hybrid DFT (HSE06) predicts that interstitial H near the Si(001)/Al2O3 interface (d = 7.9 Å into Si, interface 2, lower Si (001)/Al2O3, q = +1: bonded to 2 Si, q = -1: bonded to 1 Si) (remark: one site in one model; a metastable level; this method missed its lab check; includes rebonding) has a vertical charge transition level above the Si VBM (charge -1 → 0) of 0.35 eV, a structural relaxation energy after vertical charging, q = -1 to q = 0 of 0.35 eV and an offset ΔQ of the potential energy minima in the configuration coordinate diagram, 0/-1 of 5.1 amu^½ Å.
hybrid DFT (HSE06) gives a single Si vacancy in the near-interface region of Si4O5N2 on (001)-oriented Si (d = 2.1 Å into Si from interface 1, 4 bonded Si neighbours) (remark: one site in one model; one charge is only metastable; this method missed its lab check) a vertical charge transition level above the Si VBM (charge -2 → -1) of 1.05 eV, a structural relaxation energy after vertical charging, q = -2 to q = -1 of 0.39 eV and an offset ΔQ of the potential energy minima in the configuration coordinate diagram, -1/-2 of 2.5 amu^½ Å.
hybrid DFT (HSE06) predicts that interstitial Si near the interface of HfO2/SiO2 on Si(001) (2.6 Å into the amorphous SiO2 from interface 1, the upper (001) face of Si against SiO2, bonded to 2 O at charge +2, bonded to 1 O + 2 Si at charge -2) (remark: one site in one model; one charge is only metastable; includes a wider rearrangement of the stack; the defect moves or rebonds away from this site; this method missed its lab check; includes rebonding) has a vertical charge transition level above the Si VBM (charge +1 → 0) of 1.06 eV, a structural relaxation energy after vertical charging, q = +1 to q = 0 of 1.65 eV and an offset ΔQ of the potential energy minima in the configuration coordinate diagram, +1/0 of 16.3 amu^½ Å.
hybrid DFT (HSE06) gives a single Si vacancy in the near-interface region of Si3N4 on (001)-oriented Si (d = 5.4 Å into Si from interface 1, 4 bonded Si neighbours) (remark: one site in one model; one charge is only metastable; this method missed its lab check) a vertical charge transition level above the Si VBM (charge +2 → +1) of 0.04 eV, a structural relaxation energy after vertical charging, q = +2 to q = +1 of 0.16 eV, a vertical charge transition level above the Si VBM (charge +1 → +2) of -0.30 eV, a structural relaxation energy after vertical charging, q = +1 to q = +2 of 0.17 eV and an offset ΔQ of the potential energy minima in the configuration coordinate diagram, +2/+1 of 2.4 amu^½ Å.
hybrid DFT (HSE06) predicts that Hf on the Si site near the interface of HfO2 on Si(001) (8.1 Å into the Si from interface 2, the lower (001) face of Si against HfO2, at a site bonded to 4 Si) (remark: one site in one model; a metastable level; includes a wider rearrangement of the stack; its depth differs with its charge; includes rebonding) has a vertical charge transition level above the Si VBM (charge +2 → +1) of 0.31 eV, a structural relaxation energy after vertical charging, q = +2 to q = +1 of 0.17 eV, a vertical charge transition level above the Si VBM (charge +1 → +2) of -0.24 eV, a structural relaxation energy after vertical charging, q = +1 to q = +2 of 0.39 eV and an offset ΔQ of the potential energy minima in the configuration coordinate diagram, +2/+1 of 7.7 amu^½ Å.
hybrid DFT (HSE06) gives interstitial H near the Si(110)/SiO2 interface (0.3 Å into Si, measured from interface 1, 1 Si bonds (q = +1), 1 Si bonds (q = -1)) (remark: one site in one model; one charge is only metastable; its rebonding leaves an atom further out short of a bond; this method missed its lab check; includes rebonding) a vertical charge transition level above the Si VBM (charge 0 → +1) of 0.07 eV, a structural relaxation energy after vertical charging, q = 0 to q = +1 of 1.22 eV and an offset ΔQ of the potential energy minima in the configuration coordinate diagram, +1/0 of 6.8 amu^½ Å.